Calculated properties

## TiZrC2 (#166), (11-20) surface, slab thickness = 8.0 Å
DFT-PBEsol results
density of states within about 0.2 eV of the Fermi level: 0.424 states/eV per atom